Computed values

crystal, system, method, remark, log10[uptake rate on Ru(0001) / uptake rate on TiO2] at 250 °C
bare Ru(0001) versus amorphous TiO2 with 4.1 OH per nm², "initial uptake of tricarbonyl(trimethylenemethane)ruthenium after the inhibitor 3-hexyne (100 Pa; a full layer wherever it stays), precursor at 10 Pa", transition-state theory on r2SCAN+rVV10 (no better than guessing on published processes), "this method missed its lab check on sticking probabilities; first steps on ideal surfaces, not a film's selectivity; one patch of a glass that a learned potential made; this approach missed its lab check on selectivity; uptake on Ru(0001) is rough; uptake on TiO2 is rough", -10.3